Crystal	System	Functional	Remark	Result
clean RuAl(110) surface	Sn atom (bonded to 3 Cl, and to Ru of the surface) of intact adsorbed SnCl4, θ = 1.00 nm⁻²	RPBE ΔSCF on r²SCAN+rVV10 geometries	not checked against measurements; partly dissociated, with a bond stretched by over 18%; at best metastable, as a reacted form is lower	core-level Sn 3d5/2 binding-energy shift (relative to Sn bonded to 4 Cl in gaseous SnCl4, after adding the adsorbate-free surface's work function) -4.33 eV
bare Si(100) slab with p(2×2) dimer buckling	Sn atom (bonded to 4 N) of intact adsorbed Sn(NMe2)4, θ = 0.85 nm⁻²	PBEsol ΔSCF on r²SCAN+rVV10 geometries	not checked against measurements; at best metastable, as a reacted form is lower; less sure, as electrons probably drifted into a level that the hole pulls down	core-level Sn 3d5/2 binding-energy shift (relative to Sn bonded to 4 N in gaseous Sn(NMe2)4) -0.08 eV
bare (0001)-oriented ruthenium surface	Sn atom (bonded to 4 N, and to 2 Ru of the surface) of intact adsorbed Sn(NMe2)4, θ = 0.99 nm⁻²	PBEsol ΔSCF on r²SCAN+rVV10 geometries	not checked against measurements; partly dissociated, with a bond stretched by over 18%; at best metastable, as a reacted form is lower	core-level Sn 3d5/2 binding-energy shift (relative to Sn bonded to 4 N in gaseous Sn(NMe2)4, after adding the adsorbate-free surface's work function) -1.09 eV
hydroxylated monoclinic HfO2(-111) surface (2.3 terminal OH/nm², 2.3 bridging OH/nm²)	Sn atom (in C8H25N4Sn; bonded to 4 N, and to 2 O of the surface) of reacted Sn(NMe2)4 (turned into C8H25N4Sn (with H from the slab, on Hf and O)), θ = 0.76 nm⁻²	HSE06 ΔSCF on r²SCAN+rVV10 geometries	not checked against measurements; other products may be lower	core-level Sn 3d5/2 binding-energy shift (relative to Sn bonded to 4 N in gaseous Sn(NMe2)4) 0.55 eV
bare (110)-oriented surface of rutile-structured SnO2	surface Sn atom (bonded to 6 O; 1.2 Å below the surface's top heavy atom; one of 6 alike)	r²SCAN ΔSCF on r²SCAN+rVV10 geometries	its lab check passed, but had no case like this	core-level Sn 3d5/2 binding-energy shift (relative to the substrate's own line) -0.59 eV; initial-state part of the Sn 3d5/2 shift (relative to the substrate's own line) -0.75 eV; final-state (screening) part of the Sn 3d5/2 shift (relative to the substrate's own line) 0.16 eV
gaseous tetrakis(tert-butoxo)tin (Sn(OtBu)4)	Sn atom (bonded to 4 O), molecule in isolation	HSE06 ΔSCF on r²SCAN+rVV10 geometries	-	core-level Sn 3d5/2 binding-energy shift (relative to Sn bonded to 4 C in gaseous SnMe4) 1.09 eV
gaseous bis(acetylacetonato)tin (Sn(acac)2)	Sn atom (bonded to 4 O), molecule in isolation	RPBE ΔSCF on r²SCAN+rVV10 geometries	-	core-level Sn 3d5/2 binding-energy shift (relative to Sn bonded to 4 C in gaseous SnMe4) 0.59 eV
(101) face of alpha-cristobalite SiO2 carrying 4.9 hydroxyls per square nanometre as single silanols	Sn atom (bonded to 4 F, and to 2 O of the surface) of intact adsorbed SnF4, θ = 0.61 nm⁻²	HSE06 ΔSCF on r²SCAN+rVV10 geometries	not checked against measurements	core-level Sn 3d5/2 binding-energy shift (relative to Sn bonded to 4 F in gaseous SnF4) -2.17 eV
clean TiN(100) surface	Sn atom (in C6H18N3Sn; bonded to 3 N, and to Ti of the surface) of reacted Sn(NMe2)4 (split into C6H18N3Sn (on Ti) and C2H6N (on Ti)), θ = 0.86 nm⁻²	RPBE ΔSCF on r²SCAN+rVV10 geometries	not checked against measurements; other products may be lower	core-level Sn 3d5/2 binding-energy shift (relative to Sn bonded to 4 N in gaseous Sn(NMe2)4, after adding the adsorbate-free surface's work function) -2.56 eV
gaseous tetrakis(dimethylamido)tin (Sn(NMe2)4)	Sn atom (bonded to 4 N), molecule in isolation	RPBE ΔSCF on r²SCAN+rVV10 geometries	-	core-level Sn 3d5/2 binding-energy shift (relative to Sn bonded to 4 C in gaseous SnMe4) 0.20 eV
bare CoSi2(111), ending in a Si-Co-Si trilayer	Sn atom (bonded to 4 N, and to Co and Si of the surface) of intact adsorbed Sn(NMe2)4, coverage 0.91 per nm²	RPBE ΔSCF on r²SCAN+rVV10 geometries	not checked against measurements; partly dissociated, with a bond stretched by over 18%; at best metastable, as a reacted form is lower	core-level Sn 3d5/2 binding-energy shift (relative to Sn bonded to 4 N in gaseous Sn(NMe2)4, after adding the adsorbate-free surface's work function) -0.23 eV
bare (111)-oriented rhodium surface	Sn atom (in C6H18N3Sn; bonded to 3 N, and to Rh of the surface) of reacted Sn(NMe2)4 (split into C6H18N3Sn (on Rh) and C2H6N (on Rh)), θ = 1.01 nm⁻²	r²SCAN ΔSCF on r²SCAN+rVV10 geometries	not checked against measurements; other products may be lower	core-level Sn 3d5/2 binding-energy shift (relative to Sn bonded to 4 N in gaseous Sn(NMe2)4, after adding the adsorbate-free surface's work function) -0.70 eV; initial-state part of the Sn 3d5/2 shift (relative to Sn bonded to 4 N in gaseous Sn(NMe2)4, after adding the adsorbate-free surface's work function) 1.63 eV; final-state (screening) part of the Sn 3d5/2 shift (relative to Sn bonded to 4 N in gaseous Sn(NMe2)4, after adding the adsorbate-free surface's work function) -2.33 eV